First-principles data

the gas-phase reaction Zn(tBu)2 → Zn(tBu) + tBu by a collision-limit estimate on PBE0-D3(BJ) (remark: not checked against measurements) → upper limit of log10 k∞ (k∞ in s⁻¹) at 200 °C -3.1, upper limit of log10 k∞ (k∞ in s⁻¹) at 300 °C 1.0, upper limit of log10 k∞ (k∞ in s⁻¹) at 400 °C 3.8
gas-phase reaction [Li(OiPr)]2 → 2 Li(OiPr) by a collision-limit estimate on PBE0-D3(BJ) (remark: not checked against measurements) → upper limit of log10 k∞ (k∞ in s⁻¹) at 200 °C -7.9, upper limit of log10 k∞ (k∞ in s⁻¹) at 300 °C -3.1, upper limit of log10 k∞ (k∞ in s⁻¹) at 400 °C 0.2
the gas-phase reaction ReI6 → ReI5 + I by a collision-limit estimate on ωB97M(2)//PBE0-D3(BJ) (remark: not checked against measurements; the functionals disagree widely; a species has a lower, rearranged form; at the collision or kT/h limit) → upper limit of log10 k∞ (k∞ in s⁻¹) at 200 °C 13.0, upper limit of log10 k∞ (k∞ in s⁻¹) at 300 °C 13.1, upper limit of log10 k∞ (k∞ in s⁻¹) at 400 °C 13.1
gas-phase reaction WOF4(AsH3) → WOF4 + AsH3 by a collision-limit estimate on r²SCAN-D4//PBE0-D3(BJ) (remark: not checked against measurements; at the collision or kT/h limit) → upper limit of log10 k∞ (k∞ in s⁻¹) at 300 °C 13.1, upper limit of log10 k∞ (k∞ in s⁻¹) at 400 °C 13.1
gas-phase reaction VEtCl3 → VCl3 + Et by a collision-limit estimate on r²SCAN-D4//PBE0-D3(BJ) (remark: not checked against measurements) → upper limit of log10 k∞ (k∞ in s⁻¹) at 200 °C -0.3, upper limit of log10 k∞ (k∞ in s⁻¹) at 300 °C 3.1, upper limit of log10 k∞ (k∞ in s⁻¹) at 400 °C 5.5
the gas-phase reaction Cu(nacnac)(C2H4) → Cu(nacnac) + C2H4, nacnac: N,N'-dimethyl-2,4-pentanediiminato by a collision-limit estimate on r²SCAN-D4//PBE0-D3(BJ) (remark: not checked against measurements) → upper limit of log10 k∞ (k∞ in s⁻¹) at 200 °C 0.5, upper limit of log10 k∞ (k∞ in s⁻¹) at 300 °C 3.6, upper limit of log10 k∞ (k∞ in s⁻¹) at 400 °C 5.8
the gas-phase reaction ZrI3 → ZrI2 + I by a collision-limit estimate on PBE0-D3(BJ) (remark: not checked against measurements; a ground state's spin is unsure) → upper limit of log10 k∞ (k∞ in s⁻¹) at 200 °C -22.5, upper limit of log10 k∞ (k∞ in s⁻¹) at 300 °C -15.6, upper limit of log10 k∞ (k∞ in s⁻¹) at 400 °C -10.7
gas-phase reaction Hf(NMe2)3(dmae) → Hf(NMe2)3 + dmae, dmae: 2-dimethylaminoethoxo by a collision-limit estimate on r²SCAN-D4//PBE0-D3(BJ) (remark: not checked against measurements) → upper limit of log10 k∞ (k∞ in s⁻¹) at 200 °C -32.3, upper limit of log10 k∞ (k∞ in s⁻¹) at 300 °C -22.9, upper limit of log10 k∞ (k∞ in s⁻¹) at 400 °C -16.4
gas-phase reaction VEt4 → VEt3 + Et by a collision-limit estimate on CCSD(T)//PBE0-D3(BJ) (remark: not checked against measurements) → upper limit of log10 k∞ (k∞ in s⁻¹) at 200 °C -2.6, upper limit of log10 k∞ (k∞ in s⁻¹) at 300 °C 1.3, upper limit of log10 k∞ (k∞ in s⁻¹) at 400 °C 4.1
gas-phase reaction Ta(NtBu)Cl3 → Ta(NtBu)Cl2 + Cl by a collision-limit estimate on PBE0-D3(BJ) (remark: not checked against measurements) → upper limit of log10 k∞ (k∞ in s⁻¹) at 200 °C -34.1, upper limit of log10 k∞ (k∞ in s⁻¹) at 300 °C -25.0, upper limit of log10 k∞ (k∞ in s⁻¹) at 400 °C -18.6
gas-phase reaction NbF4 → NbF3 + F by a collision-limit estimate on CCSD(T)//PBE0-D3(BJ) (remark: not checked against measurements; a ground state's spin is unsure) → upper limit of log10 k∞ (k∞ in s⁻¹) at 200 °C -43.1, upper limit of log10 k∞ (k∞ in s⁻¹) at 300 °C -32.6, upper limit of log10 k∞ (k∞ in s⁻¹) at 400 °C -25.2
gas-phase reaction WHF5 → WF5 + H by a collision-limit estimate on ωB97M(2)//PBE0-D3(BJ) (remark: not checked against measurements) → upper limit of log10 k∞ (k∞ in s⁻¹) at 200 °C -5.0, upper limit of log10 k∞ (k∞ in s⁻¹) at 300 °C -1.1, upper limit of log10 k∞ (k∞ in s⁻¹) at 400 °C 1.6
gas-phase reaction In(hfac) → In + hfac, hfac: hexafluoroacetylacetonato by a collision-limit estimate on r²SCAN-D4//PBE0-D3(BJ) (remark: not checked against measurements; spin-orbit coupling is treated only roughly) → upper limit of log10 k∞ (k∞ in s⁻¹) at 200 °C -28.3, upper limit of log10 k∞ (k∞ in s⁻¹) at 300 °C -20.3, upper limit of log10 k∞ (k∞ in s⁻¹) at 400 °C -14.7
gas-phase reaction InH2(OH) → InH(OH) + H by a collision-limit estimate on r²SCAN-D4//PBE0-D3(BJ) (remark: not checked against measurements) → upper limit of log10 k∞ (k∞ in s⁻¹) at 200 °C -14.0, upper limit of log10 k∞ (k∞ in s⁻¹) at 300 °C -8.7, upper limit of log10 k∞ (k∞ in s⁻¹) at 400 °C -4.9
gas-phase reaction Al(tBu)3 → Al(tBu)2 + tBu by a collision-limit estimate on ωB97M-V//PBE0-D3(BJ) (remark: not checked against measurements) → upper limit of log10 k∞ (k∞ in s⁻¹) at 200 °C -10.4, upper limit of log10 k∞ (k∞ in s⁻¹) at 300 °C -4.9, upper limit of log10 k∞ (k∞ in s⁻¹) at 400 °C -1.0
gas-phase reaction AlBr3(NH2Me) → AlBr3 + MeNH2 by a collision-limit estimate on CCSD(T)//PBE0-D3(BJ) (remark: not checked against measurements) → upper limit of log10 k∞ (k∞ in s⁻¹) at 200 °C -0.7, upper limit of log10 k∞ (k∞ in s⁻¹) at 300 °C 2.6, upper limit of log10 k∞ (k∞ in s⁻¹) at 400 °C 4.9
the gas-phase reaction ZrCl3(acac) → ZrCl3 + acac, acac: acetylacetonato by a collision-limit estimate on r²SCAN-D4//PBE0-D3(BJ) (remark: not checked against measurements) → upper limit of log10 k∞ (k∞ in s⁻¹) at 200 °C -34.2, upper limit of log10 k∞ (k∞ in s⁻¹) at 300 °C -24.7, upper limit of log10 k∞ (k∞ in s⁻¹) at 400 °C -18.0
the gas-phase reaction Si(nBu)(OMe)3 → Si(OMe)3 + nBu by a collision-limit estimate on r²SCAN-D4//PBE0-D3(BJ) (remark: not checked against measurements) → upper limit of log10 k∞ (k∞ in s⁻¹) at 200 °C -18.7, upper limit of log10 k∞ (k∞ in s⁻¹) at 300 °C -11.8, upper limit of log10 k∞ (k∞ in s⁻¹) at 400 °C -7.0
gas-phase reaction SeMe(SiMe3) → SeMe + SiMe3 by a collision-limit estimate on PBE0-D3(BJ) (remark: not checked against measurements) → upper limit of log10 k∞ (k∞ in s⁻¹) at 200 °C -17.3, upper limit of log10 k∞ (k∞ in s⁻¹) at 300 °C -11.1, upper limit of log10 k∞ (k∞ in s⁻¹) at 400 °C -6.7
the gas-phase reaction NbCl5(NHMe2) → NbCl5 + HNMe2 by a collision-limit estimate on CCSD(T)//PBE0-D3(BJ) (remark: not checked against measurements) → upper limit of log10 k∞ (k∞ in s⁻¹) at 200 °C 5.0, upper limit of log10 k∞ (k∞ in s⁻¹) at 300 °C 7.4, upper limit of log10 k∞ (k∞ in s⁻¹) at 400 °C 9.0
the gas-phase reaction Pt(CO)3(PF3) → Pt(CO)3 + PF3 by a collision-limit estimate on r²SCAN-D4//PBE0-D3(BJ) (remark: not checked against measurements) → upper limit of log10 k∞ (k∞ in s⁻¹) at 200 °C 9.3, upper limit of log10 k∞ (k∞ in s⁻¹) at 300 °C 10.9, upper limit of log10 k∞ (k∞ in s⁻¹) at 400 °C 12.1
gas-phase reaction Sn(NH2)(NMe2)3 → Sn(NH2)(NMe2)2 + NMe2 by a collision-limit estimate on ωB97M-V//PBE0-D3(BJ) (remark: not checked against measurements) → upper limit of log10 k∞ (k∞ in s⁻¹) at 200 °C -6.2, upper limit of log10 k∞ (k∞ in s⁻¹) at 300 °C -1.6, upper limit of log10 k∞ (k∞ in s⁻¹) at 400 °C 1.7
the gas-phase reaction CdBr → Cd + Br by a collision-limit estimate on ωB97M(2)//PBE0-D3(BJ) (remark: not checked against measurements) → upper limit of log10 k∞ (k∞ in s⁻¹) at 200 °C -2.5, upper limit of log10 k∞ (k∞ in s⁻¹) at 300 °C 0.3, upper limit of log10 k∞ (k∞ in s⁻¹) at 400 °C 2.3
gas-phase reaction MoPhF5 → MoF5 + Ph by a collision-limit estimate on PBE0-D3(BJ) (remark: not checked against measurements) → upper limit of log10 k∞ (k∞ in s⁻¹) at 200 °C 4.5, upper limit of log10 k∞ (k∞ in s⁻¹) at 300 °C 7.1, upper limit of log10 k∞ (k∞ in s⁻¹) at 400 °C 9.0
gas-phase reaction ZrCp2F2 → ZrCp2F + F by a collision-limit estimate on ωB97M(2)//PBE0-D3(BJ) (remark: not checked against measurements) → upper limit of log10 k∞ (k∞ in s⁻¹) at 200 °C -45.6, upper limit of log10 k∞ (k∞ in s⁻¹) at 300 °C -34.6, upper limit of log10 k∞ (k∞ in s⁻¹) at 400 °C -26.8
the gas-phase reaction Cd(OH) → Cd + OH by a collision-limit estimate on CCSD(T)//PBE0-D3(BJ) (remark: not checked against measurements) → upper limit of log10 k∞ (k∞ in s⁻¹) at 200 °C 0.7, upper limit of log10 k∞ (k∞ in s⁻¹) at 300 °C 3.1, upper limit of log10 k∞ (k∞ in s⁻¹) at 400 °C 4.9
gas-phase reaction TeMe(NCO) → TeMe + NCO by a collision-limit estimate on ωB97M-V//PBE0-D3(BJ) (remark: not checked against measurements; spin-orbit coupling is treated only roughly) → upper limit of log10 k∞ (k∞ in s⁻¹) at 200 °C -9.6, upper limit of log10 k∞ (k∞ in s⁻¹) at 300 °C -4.9, upper limit of log10 k∞ (k∞ in s⁻¹) at 400 °C -1.5
the gas-phase reaction Ir(Me-amd)(chd) → Ir(chd) + Me-amd, Me-amd: N,N'-dimethylacetamidinato, chd: 1,3-cyclohexadiene by a collision-limit estimate on ωB97M-V//PBE0-D3(BJ) (remark: not checked against measurements) → upper limit of log10 k∞ (k∞ in s⁻¹) at 200 °C -32.3, upper limit of log10 k∞ (k∞ in s⁻¹) at 300 °C -23.0, upper limit of log10 k∞ (k∞ in s⁻¹) at 400 °C -16.5
gas-phase reaction Y(OtBu)3 → Y(OtBu)2 + OtBu by a collision-limit estimate on CCSD(T)//PBE0-D3(BJ) (remark: not checked against measurements) → upper limit of log10 k∞ (k∞ in s⁻¹) at 200 °C -33.7, upper limit of log10 k∞ (k∞ in s⁻¹) at 300 °C -24.5, upper limit of log10 k∞ (k∞ in s⁻¹) at 400 °C -18.0
gas-phase reaction GaCl2(NEt2) → GaCl2 + NEt2 by a collision-limit estimate on ωB97M-V//PBE0-D3(BJ) (remark: not checked against measurements) → upper limit of log10 k∞ (k∞ in s⁻¹) at 200 °C -13.6, upper limit of log10 k∞ (k∞ in s⁻¹) at 300 °C -7.8, upper limit of log10 k∞ (k∞ in s⁻¹) at 400 °C -3.7
gas-phase reaction TiBr → Ti + Br by a collision-limit estimate on CCSD(T)//PBE0-D3(BJ) (remark: not checked against measurements; a ground state's spin is unsure) → upper limit of log10 k∞ (k∞ in s⁻¹) at 200 °C -23.7, upper limit of log10 k∞ (k∞ in s⁻¹) at 300 °C -17.0, upper limit of log10 k∞ (k∞ in s⁻¹) at 400 °C -12.3
gas-phase reaction Li(dmae) → Li + dmae, dmae: 2-dimethylaminoethoxo by a collision-limit estimate on ωB97M-V//PBE0-D3(BJ) (remark: not checked against measurements) → upper limit of log10 k∞ (k∞ in s⁻¹) at 200 °C -28.7, upper limit of log10 k∞ (k∞ in s⁻¹) at 300 °C -20.7, upper limit of log10 k∞ (k∞ in s⁻¹) at 400 °C -15.1